| formula | space group | system | theory | remark | result |
|---|---|---|---|---|---|
| Pd2NiRu5 | I4/mmm | - | GGA-PBEsol | - | mean density of states in a window of roughly ±0.2 eV centred on EF 1.384 states/eV per atom; G_VRH 141.0 GPa; Young's modulus E in the Hill approximation 363.7 GPa; elastic stiffness coefficient c11 436.3 GPa; elastic stiffness coefficient c12 214.3 GPa; elastic stiffness coefficient c13 223.5 GPa |
| Zr4AgAl3 | Pmmm | - | r²SCAN | - | mean density of states in a window of roughly ±0.2 eV centred on EF 0.760 states/eV per atom |
| cobalt monosilicide | Immm | - | WC | - | mean density of states in a window of roughly ±0.2 eV centred on EF 0.550 states/eV per atom; mean magnitude of the group velocity on the Fermi surface 3.044 10⁵ m/s |
| MoNi6Zn | P4/mmm | - | r²SCAN | doubtful: the average over energy may be far from the value at the Fermi level itself, and can even change the other way | mean density of states in a window of roughly ±0.2 eV centred on EF 0.382 states/eV per atom |
| Sc3As2S | P-3m1 | - | GGA-PBEsol | - | mean density of states in a window of roughly ±0.2 eV centred on EF 0.297 states/eV per atom; G_VRH 63.55 GPa; Young's modulus E in the Hill approximation 156.2 GPa; elastic stiffness coefficient c11 175.1 GPa; elastic stiffness coefficient c12 48.22 GPa; elastic stiffness coefficient c13 64.80 GPa |
| TiRuCuSn | I-4m2 | lattice parameters set to TiRuIrSn values | GGA-PBEsol | - | mean density of states in a window of roughly ±0.2 eV centred on EF 1.013 states/eV per atom; mean magnitude of the group velocity on the Fermi surface 1.731 10⁵ m/s; unscreened plasma energy averaged over polarisation directions 2.638 eV; ωp (basal plane) 2.830 eV; c-axis unscreened plasma energy 2.205 eV; ρ0λ averaged over transport directions 13.39 10⁻¹⁶ Ω m² |
| W3MoRu2 | Cmmm | - | HSE06 | - | mean density of states in a window of roughly ±0.2 eV centred on EF 0.579 states/eV per atom |
| LaAuAl3 | I4mm | - | GGA-PBEsol | - | mean density of states in a window of roughly ±0.2 eV centred on EF 0.253 states/eV per atom; unscreened plasma energy averaged over polarisation directions 4.085 eV; ωp (basal plane) 4.178 eV; c-axis unscreened plasma energy 3.892 eV; ρ0λ averaged over transport directions 22.05 10⁻¹⁶ Ω m²; ρλ perpendicular to the c-axis 21.62 10⁻¹⁶ Ω m² |
| ScNbFe4 | F-43m | - | HSE06 | - | mean density of states in a window of roughly ±0.2 eV centred on EF 0.291 states/eV per atom; spin polarization P close to the Fermi level 78.73 %; G_VRH 79.77 GPa; Young's modulus E in the Hill approximation 199.0 GPa; elastic stiffness coefficient c11 232.5 GPa; elastic stiffness coefficient c12 80.48 GPa |
| SnAu2InSb2 | P-4m2 | - | HSE06 | doubtful | mean density of states in a window of roughly ±0.2 eV centred on EF 0.406 states/eV per atom |
| Rh3Al2In | P4/mmm | - | rev-vdW-DF2 | - | mean density of states in a window of roughly ±0.2 eV centred on EF 0.293 states/eV per atom |
| cubic niobium-tin | - | - | WC | - | mean density of states in a window of roughly ±0.2 eV centred on EF 1.489 states/eV per atom |
| Pd2NiAl3 | P4/mmm | - | r2SCAN+rVV10 | - | mean density of states in a window of roughly ±0.2 eV centred on EF 0.343 states/eV per atom |
| HfWSn | I4/mmm | - | BLYP | - | mean density of states in a window of roughly ±0.2 eV centred on EF 0.757 states/eV per atom |
| HfTi3Mo2Pt2 | I4mm | (110)-plane biaxial strain: -1.2% | r2SCAN+SOC | - | mean density of states in a window of roughly ±0.2 eV centred on EF 0.643 states/eV per atom |
| AgInSe2 | R-3m | +1.5% uniaxial strain along [1-100], other dimensions held | LDA | - | mean density of states in a window of roughly ±0.2 eV centred on EF 0.357 states/eV per atom; mean magnitude of the group velocity on the Fermi surface 4.143 10⁵ m/s; strain-induced change in total energy 1.777 meV/atom; uniaxial stress (+ tensile, − compressive) 1.769 GPa |